DFT results

triclinic Si₆C₅Ge in P1, No. 1 by PBE => density of states N(E) averaged over approximately E_F ± 0.4 eV 0.100 states/eV per atom